r2SCAN on HSE06 geometries gives a nitrogen interstitial adjacent to a manganese atom occupying a gallium lattice site (Nᵢ–Mn(Ga)) in wurtzite GaN (charge +1, spin 2, about Cs symmetry, nucleus: Mn with 5 N at 1.83 to 2.03 Å, part of the defect and with the most spin) (remark: not checked against measurements; a state with opposed spins is lower; not HSE06's ground state) an e²Qq/h (⁵⁵Mn) of 42.4 MHz.